WC predicts that the (110) tetragonal CsBr2 surface (I4/mmm) (thickness t = 3.4 Å) has a CBM depth below vacuum of 3.11 eV.